DFT results

crystal	system	method	remark	transition level above valence band of In0.5Ga0.5As (+1/0) [eV]
interstitial H near the interface of Al2O3 on As-terminated In0.5Ga0.5As(001)	0.3 Å into the amorphous Al2O3 from interface 2, the lower As-terminated (001) face of In0.5Ga0.5As against Al2O3, bonded to 1 O at charge +1, bonded to 2 Al at charge -1	r2SCAN	one site in one model; one charge is only metastable; includes a wider rearrangement of the stack; the H stays a proton, with its electrons on the stack's own atoms; the same calculation in HSE06 missed its lab check	0.59